1. Cs2NaVSe4 in P21/m: r²SCAN+rVV10 electrons per atom (filled shells, Cs 5p) 6.0, band centre from the valence band top (filled shells, Cs 5p) -7.85 eV, electrons per atom (filled shells, V 3d) 3.7, band centre from the valence band top (filled shells, V 3d) -2.09 eV, electrons per atom (filled shells, Se 4p) 4.8, band centre from the valence band top (filled shells, Se 4p) -1.63 eV
2. C12H11Cl2N3Zn in P-1: r²SCAN+rVV10 electrons per atom (filled shells, Zn 3d) 10, band centre from the valence band top (filled shells, Zn 3d) -6.16 eV, electrons per atom (filled shells, C 2p) 2.7, band centre from the valence band top (filled shells, C 2p) -5.55 eV, electrons per atom (filled shells, N 2p) 3.7, band centre from the valence band top (filled shells, N 2p) -5.63 eV
3. Ba3Ni4As4 in Pmmm: r2SCAN electrons per atom (filled shells, As 4p) 4.2, band centre from the Fermi level (filled shells, As 4p) -3.05 eV
4. Sr5Ge2P6 in Pbam: r²SCAN+rVV10 electrons per atom (filled shells, Ge 4s) 1.3, band centre from the Fermi level (filled shells, Ge 4s) -9.51 eV, electrons per atom (filled shells, Ge 4p) 2.5, electrons per atom (filled shells, P 3p) 4.4, band centre from the Fermi level (filled shells, P 3p) -2.00 eV
5. Ca2Au3Zn4Sn in P-4m2: r2SCAN electrons per atom (filled shells, Au 5d) 9.8, band centre from the Fermi level (filled shells, Au 5d) -5.00 eV, electrons per atom (filled shells, Zn 3d) 10, band centre from the Fermi level (filled shells, Zn 3d) -7.62 eV, electrons per atom (filled shells, Sn 5s) 1.7, band centre from the Fermi level (filled shells, Sn 5s) -7.60 eV
6. Pd4Pt2Au3 in C2/m: r2SCAN electrons per atom (filled shells, Pd 4d) 9.3, band centre from the Fermi level (filled shells, Pd 4d) -2.26 eV, electrons per atom (filled shells, Pt 5d) 9.0, band centre from the Fermi level (filled shells, Pt 5d) -2.68 eV, electrons per atom (filled shells, Au 5d) 9.7, band centre from the Fermi level (filled shells, Au 5d) -4.07 eV
7. BaZnMoF7 in P2_1/c: r²SCAN+U electrons per atom (filled shells, Ba 5p) 6.0, band centre from the valence band top (filled shells, Ba 5p) -10.95 eV, electrons per atom (filled shells, Zn 3d) 10, band centre from the valence band top (filled shells, Zn 3d) -4.50 eV, electrons per atom (filled shells, Mo 4d) 3.8, band centre from the valence band top (filled shells, Mo 4d) -2.30 eV
8. C11H12F2O4 in C2: r²SCAN+rVV10 electrons per atom (filled shells, F 2p) 5.3, band centre from the valence band top (filled shells, F 2p) -5.95 eV
9. Ce3Ru4Ge13 in P42mc: r2SCAN electrons per atom (filled shells, Ce 5d) 2.4, band centre from the Fermi level (filled shells, Ce 5d) -3.12 eV, electrons per atom (filled shells, Ce 4f) 1.1, band centre from the Fermi level (filled shells, Ce 4f) -0.55 eV, electrons per atom (filled shells, Ru 4d) 7.4, band centre from the Fermi level (filled shells, Ru 4d) -2.44 eV
10. Ba3SrNi in Pm-3m: r2SCAN electrons per atom (filled shells, Ba 5p) 6.0, band centre from the Fermi level (filled shells, Ba 5p) -14.24 eV, electrons per atom (filled shells, Ni 3d) 9.2, band centre from the Fermi level (filled shells, Ni 3d) -1.30 eV
11. CaAs2O6 in C2/c: r2SCAN electrons per atom (filled shells, As 4s) 0.6, band centre from the valence band top (filled shells, As 4s) -9.22 eV, electrons per atom (filled shells, As 4p) 1.2, band centre from the valence band top (filled shells, As 4p) -5.34 eV, electrons per atom (filled shells, O 2p) 5.0, band centre from the valence band top (filled shells, O 2p) -2.75 eV
12. CeTbSe2S in Cmcm: r²SCAN+rVV10 electrons per atom (filled shells, Ce 5d) 1.7, electrons per atom (filled shells, Ce 4f) 1.2, band centre from the valence band top (filled shells, Ce 4f) -0.33 eV, electrons per atom (filled shells, Tb 5d) 1.8, electrons per atom (filled shells, Se 4p) 4.6, band centre from the valence band top (filled shells, Se 4p) -2.81 eV
13. C11H16BrN in P21: r²SCAN+rVV10 electrons per atom (filled shells, C 2p) 2.9, band centre from the valence band top (filled shells, C 2p) -4.66 eV, electrons per atom (filled shells, H 1s) 0.7, band centre from the valence band top (filled shells, H 1s) -5.49 eV, electrons per atom (filled shells, N 2p) 3.3, band centre from the valence band top (filled shells, N 2p) -6.79 eV
14. Au2InTe3 in Cc: r²SCAN+rVV10 electrons per atom (filled shells, Au 5d) 9.7, band centre from the Fermi level (filled shells, Au 5d) -4.13 eV, electrons per atom (filled shells, In 5s) 1.2, band centre from the Fermi level (filled shells, In 5s) -6.06 eV, electrons per atom (filled shells, In 5p) 1.7, electrons per atom (filled shells, Te 5s) 1.8
15. Y2BiPuO8 in Cmmm: r²SCAN+U electrons per atom (filled shells, Y 4d) 1.1, band centre from the valence band top (filled shells, Y 4d) -2.62 eV, electrons per atom (filled shells, Bi 6s) 1.0, band centre from the valence band top (filled shells, Bi 6s) -8.61 eV, electrons per atom (filled shells, Bi 6p) 1.1, band centre from the valence band top (filled shells, Bi 6p) -4.02 eV
16. Sc2Zn3In in Fmmm: r2SCAN electrons per atom (filled shells, Sc 3d) 2.1, band centre from the Fermi level (filled shells, Sc 3d) -1.59 eV, electrons per atom (filled shells, Zn 3d) 9.9, band centre from the Fermi level (filled shells, Zn 3d) -7.39 eV, electrons per atom (filled shells, In 5s) 1.4, band centre from the Fermi level (filled shells, In 5s) -6.22 eV
17. Ba3AlP3 in Pnma: r²SCAN+rVV10 electrons per atom (filled shells, Ba 5p) 6.0, band centre from the valence band top (filled shells, Ba 5p) -12.87 eV, electrons per atom (filled shells, Al 3p) 2.0, electrons per atom (filled shells, P 3p) 4.6, band centre from the valence band top (filled shells, P 3p) -1.28 eV
18. SrBi2Mo4O16 in C2/c: r2SCAN electrons per atom (filled shells, Bi 6s) 1.8, band centre from the valence band top (filled shells, Bi 6s) -7.82 eV, electrons per atom (filled shells, Bi 6p) 1.1, band centre from the valence band top (filled shells, Bi 6p) -4.14 eV, electrons per atom (filled shells, Mo 4d) 3.4, band centre from the valence band top (filled shells, Mo 4d) -4.06 eV
19. Ta2TeS3 in Imm2: r²SCAN+rVV10 electrons per atom (filled shells, Ta 5d) 3.9, electrons per atom (filled shells, Te 5s) 1.8, band centre from the Fermi level (filled shells, Te 5s) -11.06 eV, electrons per atom (filled shells, Te 5p) 4.0, band centre from the Fermi level (filled shells, Te 5p) -2.76 eV, electrons per atom (filled shells, S 3p) 4.4
20. Ca2InSn2 in P4/mbm: r2SCAN electrons per atom (filled shells, In 5s) 1.3, band centre from the Fermi level (filled shells, In 5s) -5.53 eV, electrons per atom (filled shells, In 5p) 2.4, band centre from the Fermi level (filled shells, In 5p) -2.64 eV, electrons per atom (filled shells, Sn 5s) 1.5, band centre from the Fermi level (filled shells, Sn 5s) -7.38 eV
21. MgTi4InC2 in P-6m2: r2SCAN electrons per atom (filled shells, C 2p) 3.4, band centre from the Fermi level (filled shells, C 2p) -3.47 eV
22. BaBi2Al4O12 in I4/m: r2SCAN electrons per atom (filled shells, Al 3p) 0.6, band centre from the valence band top (filled shells, Al 3p) -3.55 eV, electrons per atom (filled shells, O 2p) 5.1, band centre from the valence band top (filled shells, O 2p) -2.34 eV
23. Zr2GaSi in P2_1/m: r2SCAN electrons per atom (filled shells, Si 3p) 2.9, band centre from the Fermi level (filled shells, Si 3p) -3.14 eV
24. CaAl2Si3O10·2H2O in Cc: r2SCAN electrons per atom (filled shells, O 2p) 5.2, band centre from the valence band top (filled shells, O 2p) -2.46 eV